[DFT (PBEsol)] ScPt2Ga4 in R-3m (remark: without LO-TO splitting): highest-frequency Γ mode without LO–TO splitting = 267 cm⁻¹